We ran DFT-LDA on Na2ZnSnCl6 [No. 146] and found that its mean electron effective mass is 0.73 electron masses.
When Rb2K2SrCa3Sb4 [No. 42] is calculated with SG4, the mean electron effective mass is 0.22 electron masses.